unsupported (-101) nanosheet comprising 8 cationic layers of m-HfO2 (P21/c), H2O coverage of 5 per 35 Å² on each side by r2SCAN+rVV10 (remark: not checked against measurements; some molecules are loosely bound and turn easily; sensitive to the arrangement of H) => effective coordination number in cation layer 1 (counted from the face with the higher vacuum level) 6.6, effective coordination number in cation layer 2 (counted from the face with the higher vacuum level) 6.8, effective coordination number in cation layer 3 (counted from the face with the higher vacuum level) 6.7, effective coordination number in cation layer 4 (counted from the face with the higher vacuum level) 6.8, effective coordination number in cation layer 5 (counted from the face with the higher vacuum level) 6.8, effective coordination number in cation layer 6 (counted from the face with the higher vacuum level) 6.7
the aqueous cleavage of the Ge-Ge bond of GeH(OH)2-GeH3 (a cluster model of germanium) by HF, 3 further explicit waters, etchant at 1 mol/L, associative path by ωB97M-V/SMD//B3LYP-D4 (remark: this method missed its lab check) => electronic energy of the reactant complex relative to the separated reactants -36.9 kJ/mol, electronic energy of the first transition state relative to the separated reactants (Ge-F forms and 2 H transfers) 5.3 kJ/mol, electronic energy of the first intermediate relative to the separated reactants (adduct) -1.1 kJ/mol, electronic energy of the second transition state relative to the separated reactants (Ge-Ge breaks) 82.9 kJ/mol, electronic energy of the second intermediate relative to the separated reactants (with the bond broken and a new group on the center) 75.3 kJ/mol, electronic energy of the third transition state relative to the separated reactants (H transfer) 80.2 kJ/mol
orthorhombic Rh3Te2 in Cmcm, crystal structure from r2SCAN, cell edges a, c, b in order of increasing length by r2SCAN + SOC + Boltzmann transport with a constant relaxation time (remark: the same calculation in r2SCAN missed its lab check on Hall coefficients for a constant mean free path; the mean Hall coefficient's sign depends on the scattering that is assumed; so anisotropic that a polycrystal's value can lie far from the mean) => ordinary weak-field Hall coefficient at 295 K (negative if electron-like) (field along a) -3.44 ×10⁻¹⁰ m³/C, ordinary weak-field Hall coefficient at 295 K (negative if electron-like) (field along b) 4.77 ×10⁻¹⁰ m³/C, ordinary weak-field Hall coefficient at 295 K (negative if electron-like) (field along c) 2.43 ×10⁻¹⁰ m³/C, ordinary weak-field Hall coefficient at 295 K (negative if electron-like) (averaged over directions) 1.25 ×10⁻¹⁰ m³/C
the reaction Al(N(CH3)2)3* + TaI5* → Al(N(CH3)2)3I* + TaI4* on Al-terminated Al3Ta(110) by rev-vdW-DF2 (remark: this method missed its lab check) => activation barrier from the separately adsorbed reactants 1.01 eV
Pt(MeCp)Me3 adsorbed on bare Ru(0001), coverage 0.99 per nm², intact by rev-vdW-DF2 (remark: the same calculation in r2SCAN+rVV10 missed its lab check; partly dissociated, with a bond stretched by over 18%; at best metastable, as a reacted form is lower in r2SCAN+rVV10) => adsorption energy (negative if bound) -1.43 eV
inward hopping of H at the Rh (100) facet, hydrogen coverage 1.7 nm⁻², from the most favorable site on the surface to the most favorable one at most 2.15 Å beneath it by RPBE on rescaled rev-vdW-DF2 geometries => overall barrier (without zero-point energy) 1.07 eV
rutile TiO2 in P42/mnm, interstitial H next to interstitial H, charge +2, C1 symmetry, local vibrational mode: the 4th highest of 4, a bend or wag of H across its bond to O by r²SCAN (remark: the perfect host has unstable modes in r2SCAN) => share of the mode's kinetic energy (on the other of the defect's two H) 0.93, share of the mode's kinetic energy (on an O 0.98 Å from the defect's H) 0.03, angle of the motion from the c axis (for the other of the defect's two H) 87 degrees
SiO2-covered Si(110), Si atom (bonded to 4 O at 1.57 to 1.74 Å; 2.3 Å from the defect's centre; 2.3 Å into the amorphous SiO2 from the interface) at interstitial H (charge +1; 1.2 Å into the amorphous SiO2 from the interface) in a stack by HSE06 (remark: one small model of the interface) => intrinsic-atomic-orbital (IAO) charge of Si (ground state) 1.84 e
reaction AlCpCl2* → AlCpCl* + Cl* on Al/Ni-terminated NiAl(110) by optB88-vdW//rev-vdW-DF2 (remark: this method puts whole depositions too far uphill) => reaction energy (each species adsorbed separately) 0.35 eV
SiPh(OMe)3 adsorbed on Si(100)-(2×1), with one Cl on each dimer atom, coverage 0.42 per nm², intact by ωB97M-V//r2SCAN+rVV10 (remark: not checked against measurements) => adsorption energy (negative if bound) -0.64 eV
germanium (Ge), substitutional silver impurity, N↑ − N↓ equivalent to 1 μB at q = -2 and 0 μB at q = -3 by r²SCAN (remark: one charge would lose its carrier to a band; the carrier changes its orbital on the way; from an extrapolated curve; such barriers missed their lab check, and real ones can be far lower) => classical capture barrier from the configuration-coordinate curves (electron capture at charge -2) 0.30 eV, classical capture barrier from the configuration-coordinate curves (hole capture at charge -3) 1.79 eV
gas-phase reaction WBr6 + H2O → WBr5(OH) + HBr by ωB97M(2)//PBE0-D3(BJ) (remark: not checked against measurements; the barrier from the reactants' complex may be much higher) => activation enthalpy at 298 K (one step, from separated reactants) 79.0 kJ/mol
gas-phase reaction AlH2Br → AlHBr + H by ωB97M-V//PBE0-D3(BJ) (remark: not checked against measurements) => bond dissociation enthalpy at 298 K 353.1 kJ/mol, Gibbs energy of reaction at 298 K and 1 bar 317 kJ/mol, Gibbs energy of reaction at 500 K and 1 bar 293 kJ/mol, Gibbs energy of reaction at 700 K and 1 bar 267 kJ/mol
the reactant complex of the gas-phase ligand exchange AlF3 + SiH2Cl2 → AlClF2 + SiH2ClF, singlet by ωB97M-V//ωB97X-D3(BJ) (remark: not checked against measurements) => enthalpy at 298 K relative to the separated reactants -59.0 kJ/mol
a regular C-C bond with added F near the interface of SiO2 on the polar faces of 4H-SiC (model 4), 1.1 Å into the 4H-SiC from interface 1, the Si face, (0001), of 4H-SiC against SiO2 by r²SCAN (remark: one site in one model; the passivant doesn't stay bonded at the defect; the defect moves or rebonds away from this site; not checked against measurements) => binding energy (positive if bound) relative to a free F atom (charge 0 before and after) 2.20 eV, binding energy (positive if bound) relative to a free F atom (Fermi level at the VBM of 4H-SiC) 3.26 eV
gas-phase dissociative electron attachment e⁻ + Co(EtCp) → Co + EtCp⁻ by PBE0-D3(BJ)//ωB97X-D3(BJ) (remark: not checked against measurements) => thermochemical threshold energy at 0 K 1.08 eV
bare Cu(111) versus amorphous SiO2 with 4.1 OH per nm², initial uptake of tetraisopropoxohafnium after the inhibitor aniline (100 Pa; a full layer wherever it stays), precursor at 10 Pa by transition-state theory on r2SCAN+rVV10 (no better than guessing on published processes) (remark: this method missed its lab check on sticking probabilities; first steps on ideal surfaces, not a film's selectivity; one patch of a glass that a learned potential made; the slab has a lower form; this approach missed its lab check on selectivity; uptake on Cu(111) is rough) => log10 of the uptake rate on Cu(111) over that on SiO2 (350 °C) -0.1
amorphous Si3N4 with 4.3 NH2 and 4.3 NH per nm², F atom (bonded to B; one of 3 alike) of intact adsorbed BF3, coverage 0.86 per nm² by PBEsol ΔSCF on r2SCAN+rVV10 geometries (remark: not checked against measurements; one small patch, and a learned potential made the glass; the surface is metastable, as it has a lower form) => core-level F 1s binding-energy shift (relative to F bonded to B in gaseous BF3) -4.71 eV
solid-state GeCl4, molecular solid, P21/c, 4 f.u. per primitive cell by rev-vdW-DF2 => density 2.458 g/cm³, lattice constant along the unique axis 6.402 Å, lowest optical phonon wavenumber at Γ 32 cm-1
single Ru adatom on the Pt(100) surface by transition-state theory on RPBE with r2SCAN+rVV10's prefactor (remark: the same calculation in r2SCAN+rVV10 missed its lab check on barriers) => rate per path of hopping in the easiest direction (25 °C) 2.5e-07 s⁻¹, rate per path of hopping in the easiest direction (100 °C) 0.0017 s⁻¹, rate per path of hopping in the easiest direction (250 °C) 41 s⁻¹, rate per path of hopping in the easiest direction (400 °C) 11000 s⁻¹
the aqueous reaction H2SO4 + In(OH)2(PH2)(H2O) → S(O)2(OH)(OIn(OH)2(H2O)) + PH3, undissociated molecules at 1 mol/L in pure water, no explicit solvent by LC-ωPBE-D3(BJ)/SMD//B3LYP-D4 (remark: checked against only a few measurements) => Gibbs energy of reaction at 25 °C -68.0 kJ/mol
the gas-phase dissociative ionization e⁻ + SiClBrI → SiBrI + Cl⁺ + 2 e⁻ by B2GP-PLYP-D3(BJ)//ωB97X-D3(BJ) (remark: not checked against measurements) => thermochemical threshold energy at 0 K 15.80 eV
wurtzite AlN with Ca on 25% of the cation sites and Si on 25% of the cation sites, stress-free, one quasi-random Al24Ca12Si12N48 cell, uniform polarization reversal through the layered hexagonal structure by HSE06 on r2SCAN+rVV10 geometries (remark: not checked against measurements) => switching barrier 318.5 meV per formula unit
Al[CH3CH(CH2)CH3]2Br adsorbate on the Al-terminated Al3Ti(110) slab by rev-vdW-DF2 (remark: this method missed its lab check on binding energies; some starts fell apart, so it may be short-lived) => harmonic free energy of adsorption at 10 Pa (200 °C) 0.08 eV, harmonic free energy of adsorption at 10 Pa (300 °C) 0.38 eV, harmonic free energy of adsorption at 10 Pa (400 °C) 0.68 eV